First-principles data

Task: estimate the r²SCAN+rVV10 result for barium-doped tetragonal Hf0.5Zr0.5O2 (space group P42/nmc) with Ba on 3.12% of its cation sites and compensating vacancies on 1.56% of its O sites (clamped to the polar phase's (001) plane at +2% biaxial strain, in its own lowest orientation, one quasi-random Zr16Hf15BaO63 cell) (remark: the tetragonal cell is distorted, and is tetragonal only on average).
Answer: ECN of Ba 8.0, d_mean(Ba), bond length 2.638 Å, ECN of Hf 6.1, d_mean(Hf), bond length 2.118 Å, ECN of Zr 6.2 and d_mean(Zr), bond length 2.142 Å

Q: What does DFT (PBEsol) give for the Σ5 (210)[001] symmetric tilt grain boundary in C11b WSi2 (remark: not checked against measurements)?
A: The separation energy is 3.83 J m-2.

Task: estimate the HSE06 on r²SCAN+rVV10 geometries result for layered hexagonal (held flat) Al0.67Sc0.33N with Y on 4.17% of the cation sites (stress-free, one quasi-random Al30Sc16Y2N48 cell) (remark: not checked against measurements).
Answer: valence band top measured from that of the wurtzite phase, using anion alignment 1.29 eV and conduction band minimum relative to that of the wurtzite phase, anion-aligned -0.68 eV

Task: estimate the optB88-vdW//rev-vdW-DF2 result for the surface reaction cyclo[CH(SiCl)CHCHCHCH]* → cyclo[CH(Si)CHCHCHCH]* + Cl* over the Si-terminated (111) plane of CoSi2 (remark: the same calculation in rev-vdW-DF2 missed its lab check).
Answer: reaction barrier measured from the adsorbed reactant 0.70 eV

Task: estimate the r2SCAN meta-GGA result for an O atom (bonded to 1 Ga and 3 Zn; 3.04 Å from the defect) at an O vacancy holding one H (charge -1; as H on metal; the missing O was bonded to 2 Ga and 2 Zn; nearest metals Ga at 1.8 Å, Ga at 2.2 Å, Zn at 2.4 Å, Zn at 2.6 Å and Zn at 2.9 Å) in amorphous In-Ga-Zn-O (In:Ga:Zn = 1:3:6) (remark: such values missed their lab check; a learned potential made the glass; metals trap two of the electrons, and in HSE06 such forms are almost never as stable as charge +1).
Answer: oxygen-17 quadrupolar coupling C_Q -2.56 MHz and asymmetry parameter η of the electric field gradient tensor 0.66

Q: What does RPBE give for cluster of 5 Mg atoms on W(110) (unreacted with the surface) (remark: the same calculation in r2SCAN+rVV10 missed its lab check)?
A: The energy of the heaped or upright form less the flat-lying form is 1.21 eV.

Q: What does r²SCAN+rVV10//rev-vdW-DF2 give for the reaction Si(CH3)(N(C(CH3)(NCH3))(CH3))* → SiN(C(CH3)(NCH3))(CH3)* + CH3* on Cu(111) (remark: not checked against measurements)?
A: The reaction energy at infinite separation of the adsorbed species is 0.77 eV.

Q: What does PBEsol on r²SCAN geometries give for Ag migration by the vacancy mechanism in NiAl (Pm-3m) (on Ni's site, paired with a vacancy of Ni) (remark: the same calculation in r2SCAN missed its lab check; an upper bound)?
A: The activation energy of diffusion at a fixed vacancy concentration is 2.57 eV.

Task: estimate the PBE0-D3(BJ)//ωB97X-D3(BJ) result for gaseous WOBr2 (name: dibromooxotungsten) (remark: not checked against measurements).
Answer: negative-ion vertical detachment energy 1.96 eV

Task: estimate the harmonic transition-state theory on rev-vdW-DF2 result for the reaction Si2H6* → 2 SiH3* on Mo(110) precovered with 4.5 N(CH3)2 per nm² (1.12 nm² cell) (remark: this method missed its lab check on clean surfaces' barriers; it may split as it lands; only an estimate, as no saddle converged).
Answer: log10 of the rate constant of the forward reaction in s⁻¹ at 200 °C 1.0, log10 of the rate constant of the forward reaction in s⁻¹ at 300 °C 2.4 and log10 of the rate constant of the forward reaction in s⁻¹ at 400 °C 3.5

Task: estimate the rev-vdW-DF2 result for adsorbed Si2H6 on the Ni/Si-terminated (111) surface of NiSi at a cyclopentadienyl precoverage of 1.9 nm⁻² (1.54 nm² cell).
Answer: r_max(Si–H), adsorbate-internal bonds 1.50 Å and silicon–silicon bond length in the adsorbate 2.35 Å

Q: What does r2SCAN meta-GGA give for an In atom (bonded to 4 O; to 5 O without the defect; 2.33 Å from the defect) at an O vacancy holding one H (charge -1; as H on metal; the missing O was bonded to 1 In, 1 Ga and 1 Zn; nearest metals In at 1.7 Å, In at 2.0 Å, In at 2.3 Å, Zn at 2.3 Å and Zn at 3.7 Å) in amorphous In-Ga-Zn oxide (In:Ga:Zn = 5:1:6) (remark: not checked against measurements; a learned potential made the glass; the structure isn't a minimum in HSE06; metals trap two of the electrons, and in HSE06 such forms are almost never as stable as charge +1; without the cell's charged background, about 0.2 eV higher per unit of positive charge; with the core hole its sign may differ)?
A: The initial-state indium 1s core-electron binding energy minus its mean value in the film without defects is 0.38 eV and the initial-state ΔBE(In 1s) vs. the same atom without the defect is 0.03 eV.

Task: estimate the r²SCAN+rVV10 result for the reaction O-H* + RuO4 → O-RuO3(OH)* at a full inhibitor layer of benzotriazole (bound by benzotriazole + OH* → C6H4N3* + H2O; 2.1 per nm²), less one molecule per cell, on amorphous SiO2 with 4.1 OH per 100 Å² of surface (1.45 nm² cell) (remark: not checked against measurements; one patch of a glass that a learned potential made; the reference layer relaxed to a lower form; the slab has a lower form).
Answer: saddle-point energy relative to the isolated reactants 0.81 eV, activation barrier relative to the adsorbed state 1.30 eV, ΔE‡ shift of the TS level by the inhibitor (inhibited − uninhibited, best site on each) 0.17 eV and reaction energy from the separated reactants to the adsorbed products 0.59 eV

Q: What does HSE06 band edges on the r²SCAN+rVV10 line-up give for a polar tetragonal (P4mm) BaTiO3(001) slab between the (001) faces of two short-circuited iridium electrodes (17 cation planes thick, ending in TiO2, fcc Ir strained to fit the film, abrupt single-domain model) (remark: this method missed its lab check; carriers spilled into the film in r2SCAN+rVV10, so barriers and fields reflect a pinned band edge, not the interface)?
A: The electron barrier height for polarization directed away from the interface is 0.75 eV, the Schottky barrier for electrons Φ_Bn (P toward the contact) is 0.05 eV, the E_F − E_V at the interface that the polarisation points away from is 2.56 eV and the hole injection barrier at the electrode to which the polarization points is 3.26 eV.

Task: estimate the HSE06 on r²SCAN geometries result for an O atom (neighbours Zn at 2.00 Å (which has 4 O), Zn at 2.04 Å (5 O), In at 2.10 Å (4 O), In at 2.24 Å (6 O); H at 2.29 Å; 2.29 Å from the defect) at an O vacancy holding two H (charge +1; as two H on metals; the missing O was bonded to 2 In and 2 Zn; nearest metals Zn at 1.9 Å, In at 2.1 Å, In at 2.3 Å, Zn at 3.0 Å and Zn at 3.4 Å) in indium zinc oxide (amorphous, 1 In per 2 Zn) (remark: a learned potential made the glass; this form is never the stable one in HSE06).
Answer: ¹⁷O a_iso -36.5 MHz, smallest-magnitude principal value of the ¹⁷O hyperfine tensor -16.1 MHz, ¹⁷O HFC tensor principal value of intermediate magnitude -16.5 MHz and ¹⁷O hyperfine principal value (largest in magnitude) -76.8 MHz

Task: estimate the r²SCAN+rVV10 result for a slab model of the monoclinic ZrO2 (111) surface (P21/c, free-standing, 5 cation layers) (with 1 × (O replaced by 2 Cl) on each face per 49 Å² cell) (remark: not checked against measurements).
Answer: mean d(M–O_3c) on the higher-E_vac face 2.12 Å, Bader charge averaged over O atoms bound to 3 cations on the face of higher vacuum level -1.30 e, mean d(M–O_4c) on the higher-E_vac face 2.20 Å and Bader charge averaged over O atoms bound to 4 cations on the face of higher vacuum level -1.35 e

Q: What does r²SCAN+rVV10 give for the 180° domain wall on (10-10) in wurtzite Al0.833Ca0.083Hf0.083N (the zigzag inversion boundary IDB*, one random arrangement of 216 sites)?
A: The mean bond distance around Al atoms in the domain interior is 1.909 Å, the mean bond distance around Ca atoms in the domain interior is 2.263 Å, the mean bond distance around Hf atoms in the domain interior is 2.068 Å, the mean bond distance around Al atoms at the domain wall is 1.901 Å, the mean bond distance around Ca atoms at the domain wall is 2.279 Å and the mean bond distance around Hf atoms at the domain wall is 2.099 Å.

Task: estimate the r²SCAN+rVV10 result for an adsorbed silver cluster of 2 atoms on graphene (lowest flat-lying form).
Answer: minimum Ag–Ag distance within the cluster 2.54 Å, nearest-neighbor distance to a surface C atom 3.21 Å, net Bader charge of the cluster 0.04 e, net spin magnetization of the cluster by Hirshfeld partitioning 0.0 μB and energy to detach the cluster from the support with its shape held frozen (positive if bound) 0.42 eV

Q: What does harmonic transition-state theory on r²SCAN+rVV10//rev-vdW-DF2 give for the reaction Ta(NH2)Cl3* + H* → Ta(NH2)Cl2* + HCl* on N-terminated ε-TaN(10-11) (remark: the same calculation in rev-vdW-DF2 missed its lab check on barriers; the saddle is mainly another motion than the bond's breaking; a reactant or product has no intact minimum)?
A: The base-10 logarithm of the per-site forward rate constant in s⁻¹ at 200 °C and unit coverages is -22.4, the base-10 logarithm of the per-site forward rate constant in s⁻¹ at 300 °C and unit coverages is -16.3 and the base-10 logarithm of the per-site forward rate constant in s⁻¹ at 400 °C and unit coverages is -11.9.

Task: estimate the transition-state theory on HSE06-D3(BJ)//r²SCAN+rVV10 result for the reaction Ru(tmm)(CO)3 → Ru(tmm)(CO)2* + CO (Ru(tmm)(CO)3 = tricarbonyl(trimethylenemethane)ruthenium) at a full inhibitor layer of (dimethylamino)trimethylsilane (bound by SiMe3(NMe2) + H* → SiC3H9* + C2H7N; 2.5 per nm²), less one molecule per cell, on a-Si2N2O surface with 1.7 NH2 nm⁻², 3.4 OH nm⁻² and 3.4 NH nm⁻² (1.18 nm² cell, gas at 10 Pa) (remark: not checked against measurements; its edge-sharing tetrahedra may be unusually reactive; one patch of a glass that a learned potential made; the slab has a lower form; with estimated vibrations).
Answer: log10(net TOF / s⁻¹) at 150 °C, without competing reactions -15.5, log10(net TOF / s⁻¹) at 250 °C, without competing reactions -12.6 and log10(net TOF / s⁻¹) at 350 °C, without competing reactions -10.5

Task: estimate the r2SCAN meta-GGA result for off-center substitutional C at the Si site in cubic Mo3Si (trimolybdenum silicide) (Pm-3n).
Answer: relaxation volume V_rel calculated with a supercell of 216 lattice sites -3.8 Å^3, minimum interatomic distance between the defect atom and Mo 2.15 Å, distance of the C defect atom from the centre of its site 0.67 Å and Bader charge of the C defect atom -1.25 e

Q: What does LC-ωPBE-D3(BJ)/SMD//B3LYP-D4 give for the aqueous cleavage of the Si-N bond of Si(OH)3-N(SiH3)2 (a cluster model of silicon nitride) by water (helped by F⁻) (3 further explicit waters, etchant at 1 mol/L, direct path with no adduct) (remark: this method missed its lab check)?
A: The Gibbs free energy of the reactant complex relative to the separated reactants at 25 °C is 7.9 kJ/mol, the Gibbs energy at 25 °C of the activated complex (forming Si···O, breaking Si···N, transfer of H) minus that of the isolated reactants is 98.2 kJ/mol and the Gibbs free energy of the product complex relative to the separated reactants at 25 °C is -18.7 kJ/mol.

Task: estimate the r²SCAN+rVV10 result for the reaction Si-CH3 + H2 → Si-H + CH4 of one molecule with one Si-CH3 bond in Si27C18O45H54 supercell representing low-k OSG (SiCOH) with 2 terminal methyls per 3 Si (at one 1.84 Å bond picked for a low product, with the attacked Si bonded to 3 O and 1 C, and the leaving C to 3 H and 1 Si at angles of 107°, 112° and 113° to the bond, in the product) (remark: the glass is a bond-switching model).
Answer: Bader charge on Si at the site of attack 3.13 e and Bader charge on the attacking H atom of the molecule -0.67 e

Task: estimate the r2SCAN meta-GGA result for 7.6×10²⁰ cm⁻³ In-doped SiC (polytype 3C, F-43m, C-site dopant fraction 1.56%) (periodic array of neutral dopants, at the undoped r2SCAN lattice, no spin-orbit coupling) (remark: not checked against measurements).
Answer: valence-band shift ΔE_v relative to the undoped crystal, aligned at the host cores -0.113 eV, retained spectral weight at the valence band maximum (VBM) 87 %, In-projected weight of the valence-band edge 0.6 %, exchange splitting of the valence band maximum (minority minus majority spin) 0.008 eV, energy shift of the bottom of the conduction band on doping, with the cores of the host atoms lined up 0.009 eV and fraction of spectral weight preserved at the conduction band edge 96 %

Q: What does r²SCAN+rVV10 give for rutile TiO2 with 1 Zn for Ti and 1 O vacancy in 8 formula units (lowest arrangement found, stress-free, space group Cm) (remark: not checked against measurements)?
A: The oxygen character of the valence-band-edge states is 0.97, the Ti contribution to the conduction band minimum is 0.94 and the O contribution to the conduction band minimum is 0.06.

Task: estimate the ωB97M-V//ωB97X-D3(BJ) result for the gas-phase fragmentation of the rearranged CoO(OH)2⁺ cation to Co(OH)2⁺ and atomic oxygen (remark: not checked against measurements; unsure, as CCSD(T) disagrees; spin-contaminated).
Answer: D(0 K) 2.00 eV

Task: estimate the HSE06 hybrid DFT result for an O vacancy near the interface of Al2O3 on Al0.25Ga0.75N(0001) (4.7 Å into the amorphous Al2O3 from interface 2, the N face, (000-1), of Al0.25Ga0.75N against Al2O3, at a site bonded to 3 Al) (remark: one site in one model; a lower structure may be missing; this method missed its lab check).
Answer: energy of the +2/+1 transition level relative to the valence-band edge of Al0.25Ga0.75N 2.79 eV, distance below the Al0.25Ga0.75N CBM of the Fermi level at which charge states +2 and +1 have equal formation energy 0.92 eV, thermodynamic transition level ε(+2/+1) relative to the valence band maximum of amorphous Al2O3 3.44 eV and E_CBM(a-Al2O3) − ε(+2/+1) 1.99 eV

Q: What does r²SCAN + Boltzmann transport with a constant mean free path give for monoclinic IrTe2 (iridium ditelluride) (C2/m) (r2SCAN structure, axes b < c < a) (remark: not checked against measurements)?
A: The transverse orbital magnetoresistance Δρ/ρ at Bλ = 100 T nm (averaged over three axes) is 0.91 %, the transverse orbital magnetoresistance Δρ/ρ at Bλ = 1000 T nm (averaged over three axes) is 33 %, the orbital Δρ_∥/ρ_0 averaged over three axes at Bℓ = 100 T·nm is 0.70 % and the orbital Δρ_∥/ρ_0 averaged over three axes at Bℓ = 1000 T·nm is 24 %.

Task: estimate the r²SCAN with spin–orbit coupling result for monoclinic Pt5P2 (C2/c) (r2SCAN structure, axes b < c < a).
Answer: constant-mean-free-path ρλ (harmonic mean over the three principal axes) 22.1 ×10⁻¹⁶ Ω m²

Task: estimate the PBE0-D3(BJ) result for the gas-phase reaction MgCp2(C2H4) → MgCp2 + C2H4 (remark: a ligand is only loosely held).
Answer: Mg-C bond length to the leaving ligand in the reactant 4.429 Å, sum of Wiberg-Mayer bond orders to the leaving ligand 0.00, QTAIM charge of the leaving ligand in the reactant 0.00 e and D_e (frozen fragment geometries) 11 kJ/mol

Task: estimate the ωB97M-V/SMD//B3LYP-D4 result for the aqueous cleavage of the Si-O bond of SiF-O at a corner of the cube Si8O12, whose other corners bear H (a cluster model of SiO2) by water (3 further explicit waters, in pure water, associative path) (remark: this method missed its lab check).
Answer: E_el(product complex) − E_el(separated reactants) -29.8 kJ/mol

Q: What does r2SCAN meta-GGA give for Sc-doped Σ5 (210)[001] symmetric tilt grain boundary in fcc Ir (substituting for Ir, 1.21 solute atoms per nm²)?
A: The smallest distance between an scandium atom and any iridium atom is 2.86 Å, the Bader charge of the Sc solute is 1.68 e and the solute-induced expansion normal to the boundary (relative to the clean boundary) is 0.04 Å.